DD-r2SCAN predicts that Si on the Ga site complexed with Cd on the Ga site in gallium mononitride (spin state with total moment 1 μB for defect charge +1 and 0 μB for defect charge 0) (remark: from an extrapolated curve; such barriers missed their lab check, and real ones can be far lower) has a classical hole trapping barrier from configuration-coordinate potential energy curves, defect charge 0 before capture of 0.00 eV and a Marcus-theory energy barrier to hole capture, initial charge 0 of 0.01 eV.
HSE06 predicts that Nb on Hf's site next to a vacancy of O in monoclinic HfO2 (P21/c) (on the O site with 3 Hf neighbours at a mean 2.08 Å, net spin 0 μB at charge +3 and 1 μB at charge +2) (remark: the pair isn't bound at some charges; the host also self-traps holes; such barriers missed their lab check, and real ones can be far lower) has a classical hole trapping barrier from configuration-coordinate potential energy curves, defect charge +2 before capture of 1.07 eV and a Marcus-theory energy barrier to hole capture, initial charge +2 of 0.86 eV.